DFT results

Task: estimate the DFT (r2SCAN) result for Cu2ZnZrSe4 (I-42m) (+1.5% [001]/[100] shear strain).
Answer: lowest zone-center optical phonon frequency (negative if imaginary) 52.61 cm⁻¹

Task: estimate the DFT (r2SCAN) result for Al7P3As4 (R3m).
Answer: lowest zone-center optical phonon frequency (negative if imaginary) 46.98 cm⁻¹, direction-averaged lattice contribution to the thermal conductivity at 300 K 51.24 W/mK, phonon thermal conductivity perpendicular to the c-axis at 300 K 61.86 W/mK, c-axis phonon thermal conductivity κph at T = 300 K 30.00 W/mK and mean κ_lat of the monoisotopic crystal at T = 300 K 51.24 W/mK

Task: estimate the DFT (LDA) result for LiZrRhPb (F-43m).
Answer: lowest zone-center optical phonon frequency (negative if imaginary) 151.8 cm⁻¹

Task: estimate the DFT-PBEsol result for TaNi2Cu (I4/mmm).
Answer: lowest zone-center optical phonon frequency (negative if imaginary) 148.8 cm⁻¹, ab-plane electron-phonon resistivity at 300 K 40.09 micro-ohm cm, c-axis ρe-ph at 300 K 66.99 micro-ohm cm, electron-phonon interaction constant lambda 0.367 and conduction-electron mean free path at 300 K 8.045 nm

Task: estimate the PET-OMat-S (machine-learned potential) result for TaVIr2 (I-4m2).
Answer: lowest zone-center optical phonon frequency (negative if imaginary) 105.8 cm⁻¹

Task: estimate the DFT (LDA) result for hcp silver ((11-20) in-plane biaxial strain of +2%, no out-of-plane cell relaxation).
Answer: lowest zone-center optical phonon frequency (negative if imaginary) 59.62 cm⁻¹

Q: What does DFT-PBEsol give for kotulskite (palladium monotelluride) ((0001) in-plane biaxial strain of +1%, no out-of-plane cell relaxation)?
A: The lowest zone-center optical phonon frequency (negative if imaginary) is 68.01 cm⁻¹.

Task: estimate the DFT (r2SCAN) result for TiGe (P-6m2).
Answer: lowest zone-center optical phonon frequency (negative if imaginary) -49.90 cm⁻¹

Q: What does hybrid DFT (HSE06) give for In3Ga2P4As (Imm2) (-1.5% (001) biaxial strain)?
A: The lowest zone-center optical phonon frequency (negative if imaginary) is 53.27 cm⁻¹.

Task: estimate the DFT-PBEsol result for BaZnIn3 (I-4m2).
Answer: lowest zone-center optical phonon frequency (negative if imaginary) 22.36 cm⁻¹

When unstrained ZnS (sphalerite, F-43m) is measured, the electronic permittivity is 5.2. When unstrained ZnS (zincblende, F-43m) is measured, the refractive index is 2.3.
Q: What does DFT-PBEsol give for zinc blende ZnS (+2.25% [110]/[001] shear strain)?
A: The lowest zone-center optical phonon frequency (negative if imaginary) is 277.7 cm⁻¹, the average ε∞ is 6.068 and the n_avg (long-wavelength limit, mean over directions) is 2.463.

Q: What does PET-MAD-S 1.6 (machine-learned potential) give for PbSe (lead selenide) (R3m)?
A: The lowest zone-center optical phonon frequency (negative if imaginary) is 18.23 cm⁻¹.

Q: What does DFT-PBEsol give for Hg4S3Te (R3m)?
A: The lowest zone-center optical phonon frequency (negative if imaginary) is 15.21 cm⁻¹.

Q: What does PBEsol+U give for BaSi2 (barium disilicide) (P6/mmm)?
A: The lowest zone-center optical phonon frequency (negative if imaginary) is -82.55 cm⁻¹.

Task: estimate the PET-OMAD-S (machine-learned potential) result for HfIrRhSn (I-4m2).
Answer: lowest zone-center optical phonon frequency (negative if imaginary) 112.8 cm⁻¹

Q: What does hybrid DFT (HSE06) give for PdIn (P63/mmc)?
A: The lowest zone-center optical phonon frequency (negative if imaginary) is 119.8 cm⁻¹.